The (101) surface of BaCo6As4 (space group I4/mmm) (3.7 Å film) was studied in r²SCAN, where its net magnetic moment μ equals 0.82 μB/atom.

tetragonal Pu2Pd2In (space group P4/mbm) was studied in SOGGA (remark: not the ground state), where its net magnetic moment μ equals 2.15 μB/atom.

Within PBEsol, hexagonal Fe6Ge2P(10-10) (space group P-62m) (slab thickness = 5.5 Å) is found to have a net magnetic moment μ of 1.35 μB/atom.

trigonal Mn2ZnO6(10-11) (space group P-31m) (slab thickness = 11.9 Å) was studied in vdW-DF-cx, where its net magnetic moment μ equals 0.44 μB/atom.

Within HSE06, tetragonal Fe2CoPd3(101) (space group P4/mmm) (slab thickness = 10.3 Å) is found to have a net magnetic moment μ of 1.66 μB/atom.

Within r²SCAN, orthorhombic TaVPt4Ni2 (space group C222) is found to have a net magnetic moment μ of 0.10 μB/atom.

cubic Y3NpSb4 (space group Pm-3m) was studied in HISS, where its net magnetic moment μ equals 0.46 μB/atom.

tetragonal CaMnRhP2(100) (space group I-4m2) (slab thickness = 5.9 Å) was studied in r²SCAN, where its net magnetic moment μ equals 0.69 μB/atom.

Within HSE03, a thin film exposing the (111) face of EuPd3 (about 7 Å thick, with lanthanum in place of the outermost europium) is found to have a net magnetic moment μ of 0.56 μB/atom.

Within r²SCAN, tetragonal MnCo4Ga5(110) (space group P4/mmm) (slab thickness = 4.0 Å) is found to have a net magnetic moment μ of 1.00 μB/atom.

Within TM, orthorhombic CoInAgCu2 (space group Cmcm) is found to have a net magnetic moment μ of 0.34 μB/atom.

Within rVV10, a freestanding sheet of monoclinic CrMnSe4 (space group P2/m) (1L) is found to have a net magnetic moment μ of 0.86 μB/atom.

tetragonal MnPd4(110) (space group I4/m) (slab thickness = 4.3 Å) was studied in PBEsol (remark: not the ground state), where its net magnetic moment μ equals 0.98 μB/atom.

Within r²SCAN, a (100) film of GdVO4 (about 7 Å thick, with Se for the outermost O) is found to have a net magnetic moment μ of 1.17 μB/atom.

The (10-11) surface of Fe3Ge2 (space group R-3m) (12.5 Å film) was studied in r²SCAN, where its net magnetic moment μ equals 1.43 μB/atom.

A freestanding sheet of orthorhombic CrSeBr (space group Pmmn) (1L) was studied in rVV10+SOC, where its net magnetic moment μ equals 1.00 μB/atom.

Within HSE06, orthorhombic MgVO3(110) (space group Cmcm) (slab thickness = 9.3 Å) is found to have a net magnetic moment μ of 0.20 μB/atom.

Within HSE06, tetragonal MnFeGa(110) (space group I4mm) (slab thickness = 7.3 Å) is found to have a net magnetic moment μ of 2.14 μB/atom.

tetragonal Rb2MnF5 (space group P4/mmm) was studied in r²SCAN (remark: not the ground state), where its net magnetic moment μ equals 0.50 μB/atom.

Within WC, cubic PuSb(001) (space group Fm-3m) (slab thickness = 15.4 Å) is found to have a net magnetic moment μ of 2.52 μB/atom.

Within r²SCAN, orthorhombic Fe5Ga(100) (space group Cmmm) (slab thickness = 7.8 Å) is found to have a net magnetic moment μ of 2.25 μB/atom.

Within HSE06, cubic NbFe2In(110) (space group Fm-3m) (slab thickness = 6.4 Å) is found to have a net magnetic moment μ of 1.24 μB/atom.

hexagonal Co4Ni3(0001) (space group P6_3/m) (slab thickness = 5.9 Å) was studied in HSE06, where its net magnetic moment μ equals 1.51 μB/atom.

rhombohedral NdOF(11-20) (space group R-3m) (slab thickness = 5.9 Å) was studied in PBEsol, where its net magnetic moment μ equals 1.00 μB/atom.

monoclinic In2MnZr2Se6 (space group C2/m) was studied in PBEsol, where its net magnetic moment μ equals 0.44 μB/atom.

Within PBEsol, monoclinic Fe5Si (space group P2/m) is found to have a net magnetic moment μ of 1.36 μB/atom.

PbFCl-type NdSeF(100) (slab thickness = 6.0 Å) was studied in PBEsol, where its net magnetic moment μ equals 1.00 μB/atom.

Within r²SCAN, hexagonal MnNiSn(11-20) (space group P6_3/mmc) (slab thickness = 8.6 Å) is found to have a net magnetic moment μ of 1.42 μB/atom.

PrCo2B2 (space group I4/mmm) was studied in PBEsol+SOC, where its net magnetic moment μ equals 0.35 μB/atom. Experimentally, PrCo2B2 (I4/mmm) has a saturation moment per atom of 0.334 μB.

tetragonal Zr5FeZn4(110) (space group P4/mmm) (slab thickness = 9.2 Å) was studied in r²SCAN+rVV10, where its net magnetic moment μ equals 0.31 μB/atom.

Within PBEsol, a thin film exposing the (001) face of AgFeO2 (approximately 10 Å thick, indexed in the ordered unit cell, with Cu on the outermost Ag sites) is found to have a net magnetic moment μ of 0.79 μB/atom.

Within MS0, hexagonal Y3MnAl3Ge2 (space group P-62m) (remark: not the ground state) is found to have a net magnetic moment μ of 0.25 μB/atom.